Computed values

At the transition-state theory on r2SCAN+rVV10 (no better than guessing on published processes) level, the initial uptake of tricarbonyl(trimethylenemethane)ruthenium after the inhibitor 1-hexyne (100 Pa; a layer with a one-molecule gap in each cell wherever it stays) on clean Ru(0001) vs. methylated amorphous SiO₂ as a proxy for SiOCH, with Si-CH₃ and OH densities of 2.8 and 1.4 nm⁻² (at 10 Pa precursor) (remark: this method missed its lab check on sticking probabilities; first steps on ideal surfaces, not a film's selectivity; one patch of a glass that a learned potential made; the limits are for a further step that takes 1 s or no time; the slab may have a lower form; this approach missed its lab check on selectivity; uptake on Ru(0001) is rough; uptake on SiOCH may be too low) shows a minimum log10 ratio of the uptake rate on Ru(0001) to that on SiOCH at 250 °C of -14.2, a minimum log10 ratio of the uptake rate on Ru(0001) to that on SiOCH at 350 °C of -12.0, a log10(uptake rate on Ru(0001) / uptake rate on SiOCH) at 250 °C, upper limit of -12.8 and a log10(uptake rate on Ru(0001) / uptake rate on SiOCH) at 350 °C, upper limit of -8.7.